Compound, Space group, Case, Theory, Remark, Result
LaSO3Cl, P21/m, -, DFT (PBEsol), -, formation energy -2.26 eV/atom
Ga3In2As4Sb, Cm, -, GFN1-xTB (tight binding), -, volume 25.5 Å^3/atom
Zr2VCr, R-3m, in the Zr2VMo lattice, r2SCAN meta-GGA, -, density of states N(E) averaged over approximately EF ± 0.4 eV 0.958 states/eV per atom; spin polarization P close to the Fermi level -37.67 %; highest phonon frequency at q = 0 for the cell used in the calculation 205.4 1/cm; largest atomic spin magnetic moment 3.147 μ_B
ZrPt2S2Se4, P3m1, -, optB88-vdW, doubtful: the gap is so narrow that the bands may be crossed or inverted, computed smallest valence-to-conduction band gap at the same k-point 0.746 eV